Li₄Cl₃Br (C2/m), +2.4% biaxial strain in the (010) plane, other dimensions held | r²SCAN | theoretical minimum direct band gap: 6.240 eV